First-principles data

According to one-shot HSE06 on r2SCAN+rVV10 orbitals and geometries, a free-standing (-101) film of 8 cation layers cut from monoclinic (P21/c) Hf0.5Zr0.5O2 (Hf and Zr in alternate planes, with 3 H2O taken up on each face per 35 Å² cell) (remark: not checked against measurements; sensitive to the arrangement of H; the k-mesh can miss a band edge) has an electron affinity E_vac − E_C (bulk E_C, avg. of both faces) of 1.63 eV.
According to HSE06 on r2SCAN+rVV10 geometries, a substrate-free ultrathin HfO2 film (polar orthorhombic Pmn21 parent phase, (110) orientation, 3 cation layers) (indices in the a, b, c = 3.4, 5.1, 3.8 Å setting, adsorbate-free) (remark: not checked against measurements; the k-mesh can miss a band edge) has an electron affinity E_vac − E_C (bulk E_C, avg. of both faces) of 2.42 eV.
According to r2SCAN+rVV10, a free-standing (211) film of 5 cation layers cut from antipolar orthorhombic (Pbca) ZrO2 (indexed on a 10.1 × 5.3 × 5.1 Å cell, at +1.5% biaxial strain, bare) (remark: not checked against measurements; the k-mesh can miss a band edge) has an electron affinity E_vac − E_C (bulk E_C, avg. of both faces) of 3.03 eV.